DFT results

BaScPt2Ga2 (P-3m1)
functional: r2SCAN
Fermi-level density of states: 0.52 per eV per atom

CrSbS (P213), Mössbauer hyperfine parameters of 121Sb
functional: r2SCAN
Sb isomer shift δ (vs. InSb): -0.75 mm/s
Sb quadrupole interaction eQV_zz: -25.27 mm/s
EFG tensor eigenvalue Vzz for Sb: 57.6 ×10²¹ V/m²
η of the EFG at Sb: 0.00

Ga2Au6Cu (C2/m)
functional: r2SCAN
reflectance at 450 nm: 62 %
reflectance at 550 nm: 71 %
reflectance at 633 nm: 75 %
reflectance at 650 nm: 76 %

6H-perovskite Ru2YbBa3O9
functional: r2SCAN
Fermi-level DOS projected onto Ba 5d orbitals (per eV per Ba atom): 0.005
Fermi-level DOS projected onto Yb 5d orbitals (per eV per Yb atom): 0.008
Fermi-level DOS projected onto Yb 4f orbitals (per eV per Yb atom): 1.10
Fermi-level DOS projected onto Ru 4d orbitals (per eV per Ru atom): 0.12
Fermi-level DOS projected onto O 2p orbitals (per eV per O atom): 0.023

BeSeO3·H2O (P212121)
functional: r2SCAN
slope of Eg versus pressure: -33.7 meV/GPa
theoretical band gap volume deformation potential: 0.85 eV
theoretical rate of change of the minimum vertical gap with the natural logarithm of volume: 0.85 eV
bulk modulus under hydrostatic loading: 25.1 GPa

Sn2Al3RuLa3 (P-62m)
functional: r2SCAN
3p-projected electron count per Al site in the occupied bands: 2.0
occupied Al 3p band centre relative to EF: -2.81 eV
5s-projected electron count per Sn site in the occupied bands: 1.3
occupied Sn 5s band centre relative to EF: -7.35 eV
5p-projected electron count per Sn site in the occupied bands: 2.8
occupied Sn 5p band centre relative to EF: -2.04 eV

InPtRu2Sc4 (R-3m)
functional: r2SCAN
product of resistivity and electron mean free path along the least favourable axis: 24.3 ×10⁻¹⁶ Ω m²

HgCl2·H2O (Cmc21)
functional: r2SCAN+rVV10
mean atomic volume: 17.9 Å³/atom